Calculations on Ti3CN2 (space group P-3m1, no. 164) (at the lattice parameters of Hf3CN2) with PBEsol+SOC yield an electronic density of states near the Fermi level (within about 0.2 eV) of 0.496 states/eV per atom.
With r²SCAN+D3(BJ), we obtain for α-Ca (at 3 GPa) (remark: doubtful: the average over energy may be far from the value at the Fermi level itself, and can even change the other way) an electronic density of states near the Fermi level (within about 0.2 eV) of 1.144 states/eV per atom.